formula	space group	functional	result
tetragonal Y2Sc2CSb2	#139	PET-OMAD-S (machine-learned potential)	elastic modulus C44 25.14 GPa; ν_VRH 0.260; longitudinal acoustic velocity (polycrystalline average) 4.868 km/s; transverse elastic wave velocity in the polycrystal 2.771 km/s; Debye temperature from elastic constants 327.9 K
Ru2Ni	P-62m	MACE-MPA-0 (machine-learned potential)	elastic modulus C44 116.4 GPa; ν_VRH 0.301; longitudinal acoustic velocity (polycrystalline average) 6.374 km/s; transverse elastic wave velocity in the polycrystal 3.403 km/s; Debye temperature from elastic constants 481.4 K
rhombohedral LuTeF	#166	PET-MAD-S 1.6 (machine-learned potential)	elastic modulus C44 18.83 GPa; ν_VRH 0.301; longitudinal acoustic velocity (polycrystalline average) 3.662 km/s; transverse elastic wave velocity in the polycrystal 1.952 km/s; Debye temperature from elastic constants 228.5 K
trigonal Sr3S2Te	#164	PET-OMAD-S+D3(BJ) (machine-learned potential)	elastic modulus C44 43.53 GPa; ν_VRH 0.243; longitudinal acoustic velocity (polycrystalline average) 4.521 km/s; transverse elastic wave velocity in the polycrystal 2.635 km/s; Debye temperature from elastic constants 285.7 K
tetragonal Ti3Co2Cu	#123	EAM (force field)	elastic modulus C44 87.37 GPa; ν_VRH 0.382; longitudinal acoustic velocity (polycrystalline average) 5.138 km/s; transverse elastic wave velocity in the polycrystal 2.247 km/s; Debye temperature from elastic constants 310.8 K
rhombohedral CdGaSbTe	#160	PBEsol	elastic modulus C44 18.62 GPa; ν_VRH 0.298; longitudinal acoustic velocity (polycrystalline average) 3.592 km/s; transverse elastic wave velocity in the polycrystal 1.928 km/s; Debye temperature from elastic constants 203.5 K
tetragonal MgCd2ZnTe4	#111	PET-OMAD-S (machine-learned potential)	elastic modulus C44 21.11 GPa; ν_VRH 0.336; longitudinal acoustic velocity (polycrystalline average) 3.402 km/s; transverse elastic wave velocity in the polycrystal 1.690 km/s; Debye temperature from elastic constants 177.1 K
tetragonal MgCd2Be2Te5	#119	PET-MAD-S 1.6 (machine-learned potential)	elastic modulus C44 24.41 GPa; ν_VRH 0.299; longitudinal acoustic velocity (polycrystalline average) 3.741 km/s; transverse elastic wave velocity in the polycrystal 2.002 km/s; Debye temperature from elastic constants 215.6 K
HfTi2Zn3	P4/mmm	PBEsol	elastic modulus C44 98.83 GPa; ν_VRH 0.320
cubic Co3PdMn4	#229	PBEsol	elastic modulus C44 121.1 GPa; maximum local spin moment 3.110 μB; ν_VRH 0.290; longitudinal acoustic velocity (polycrystalline average) 6.110 km/s; transverse elastic wave velocity in the polycrystal 3.323 km/s; Debye temperature from elastic constants 482.0 K
tetragonal SrMgAu5	#119	PET-MAD-S 1.6 (machine-learned potential)	elastic modulus C44 20.33 GPa; ν_VRH 0.362; longitudinal acoustic velocity (polycrystalline average) 3.070 km/s; transverse elastic wave velocity in the polycrystal 1.430 km/s; Debye temperature from elastic constants 175.7 K
rhombohedral Y4InAl2N7	#160	PET-MAD-S 1.6 (machine-learned potential)	elastic modulus C44 95.10 GPa; ν_VRH 0.301; longitudinal acoustic velocity (polycrystalline average) 6.981 km/s; transverse elastic wave velocity in the polycrystal 3.722 km/s; Debye temperature from elastic constants 533.4 K
tetragonal Hf3AgGa2	#123	PET-OMat-S (machine-learned potential)	elastic modulus C44 69.90 GPa; ν_VRH 0.343; longitudinal acoustic velocity (polycrystalline average) 3.711 km/s; transverse elastic wave velocity in the polycrystal 1.815 km/s; Debye temperature from elastic constants 228.6 K
rhombohedral SrCaPt3Zn	#160	MACE-MPA-0 (machine-learned potential)	elastic modulus C44 25.27 GPa; ν_VRH 0.321; longitudinal acoustic velocity (polycrystalline average) 3.632 km/s; transverse elastic wave velocity in the polycrystal 1.866 km/s; Debye temperature from elastic constants 230.3 K
Zr2WNi	P4/mmm	SevenNet-l3i5 (machine-learned potential)	elastic modulus C44 23.07 GPa; ν_VRH 0.423; longitudinal acoustic velocity (polycrystalline average) 4.424 km/s; transverse elastic wave velocity in the polycrystal 1.612 km/s; Debye temperature from elastic constants 209.1 K
tetragonal Li2CdBr4	#111	MACE-MPA-0 (machine-learned potential)	elastic modulus C44 9.79 GPa; ν_VRH 0.304; longitudinal acoustic velocity (polycrystalline average) 2.371 km/s; transverse elastic wave velocity in the polycrystal 1.258 km/s; Debye temperature from elastic constants 133.1 K